{"compound": "Cs3Ge13Si4", "space_group": "Fd-3m", "system": "(311) surface", "method": "r2SCAN meta-GGA", "remark": "perhaps lowered by a distortion", "surface energy σ [J/m^2]": 0.34}
{"compound": "Ca4SnSe2S3", "space_group": "R-3m", "method": "DD-r2SCANH with spin-orbit coupling", "calculated band-gap energy [eV]": 2.52}
{"compound": "ScHfFe4(20-21) surface", "space_group": "P6_3mc, No. 186", "method": "r2SCAN meta-GGA", "surface energy σ [J/m^2]": 2.35}
{"compound": "arsenenic acid", "space_group": "P-1, No. 2", "method": "r2SCAN+D4", "G-modulus [GPa]": 45, "E [GPa]": 114}